Calculated properties

DFT (r2SCAN) predicts that Am₃O₃S (R-3, rhombohedral) has a site-resolved magnetic moment (Am) of 5.56 μB, a site-resolved magnetic moment (O) of -0.08 μB and a site-resolved magnetic moment (S) of -0.07 μB. r2SCAN+rVV10 predicts that K3RaI4 (P63/mmc) has a site-resolved magnetic moment (Ra) of 0.20 μB. DFT (r2SCAN) predicts that Na₃Tl₃RuO₈ (C2/m, monoclinic) has a site-resolved magnetic moment (Ru) of 1.22 μB. r2SCAN+rVV10 gives Fr2CuCrSe4 (Fddd) a site-resolved magnetic moment (Cu) of -0.15 μB, a site-resolved magnetic moment (Cr) of 1.61 μB and a site-resolved magnetic moment (Se) of -0.09 μB. r2SCAN+rVV10 gives CoTiTe2 (Cmce) a site-resolved magnetic moment (Co) of 1.32 μB and a site-resolved magnetic moment (Ti) of -0.36 μB. r2SCAN+U+rVV10 predicts that TlMoCl₆ (R-3m, rhombohedral) has a site-resolved magnetic moment (Mo) of 0.79 μB. r2SCAN+rVV10 gives C₁₄H₁₂CuN₄O₄ (C2/c, monoclinic) a site-resolved magnetic moment (Cu) of 0.66 μB. r2SCAN+U gives Rb₂KFeOF₅ (I4mm, tetragonal) a site-resolved magnetic moment (Fe) of 3.13 μB and a site-resolved magnetic moment (O) of 0.08 μB. r2SCAN+rVV10 gives FrGdCuS₃ (Cmcm, orthorhombic) a site-resolved magnetic moment (Gd) of 6.95 μB and a site-resolved magnetic moment (Cu) of -0.37 μB. r2SCAN+U predicts that ZnNiO(AsO₄) (Pnma, orthorhombic) has a site-resolved magnetic moment (Ni) of 1.10 μB. r2SCAN+U predicts that NaMnCrF₆ (P321, trigonal) has a site-resolved magnetic moment (Mn) of 4.25 μB. r2SCAN+rVV10 predicts that Tl4NpSe4 (C2/m) has a site-resolved magnetic moment (Np) of 3.06 μB. DFT (r2SCAN) gives La₂CoNi₃P₄ (P-4m2, tetragonal) a site-resolved magnetic moment (Co) of 1.40 μB. r2SCAN+rVV10 gives Ca₄AlN (Cmcm, orthorhombic) a site-resolved magnetic moment (Al) of -0.14 μB. DFT (r2SCAN) predicts that Sc6GaSn2 (P-62m) has a site-resolved magnetic moment (Ga) of -0.09 μB and a site-resolved magnetic moment (Sn) of -0.06 μB. DFT (r2SCAN) predicts that Y₂Ni₆B (Fm-3m, cubic) has a site-resolved magnetic moment (Ni) of 0.18 μB and a site-resolved magnetic moment (B) of 0.04 μB.